Simulation summary

| Crystal | Case | Method | Remark | Result |
|---|---|---|---|---|
| Si | F_{i}-Sn_{Si} complex, charge 0, spin 1/2, about Cs symmetry, nucleus: Si with 4 Si at 2.36 Å, 4.45 Å from the atom with the most spin, mean of 3 alike | PBEsol on HSE06 geometries | this charge is never the stable one; probably depends on the cell's size; the isotropic part lacks core polarization | isotropic ²⁹Si hyperfine coupling a -32.7 MHz; axial ²⁹Si hyperfine coupling b (A∥ = a + 2b) 0.18 MHz |
| bulk InP (F-43m) in which 3.12% of the indium sites are occupied by magnesium (impurity density 6.1×10²⁰ cm⁻³) | periodically repeated neutral impurity, at the pure host's r2SCAN+rVV10 lattice constants, SOC not included | HSE06 on r2SCAN geometries | this method missed its lab check | rise of the absorption edge (undoped host with as many holes in rigid bands) 0.337 eV; optical effective mass (undoped host with as many holes in rigid bands) 0.496 m_e; unscreened plasma energy (undoped host with as many holes in rigid bands) 1.31 eV |